Simulation summary

formula & symmetry & method & band gap by PBE0 [eV] \\
\hline
half-Heusler titanium nickel stannide & F$\bar{4}$3m & PBE0 & 1.25 \\
spinel MnLi$_{2}$Cl$_{4}$ & - & PBE0 & 6.57 \\
CsLaS2 & P63/mmc & PBE0 & 4.11 \\
OsNaRb$_{2}$O$_{6}$ & Fmm2 & PBE0 & 3.41 \\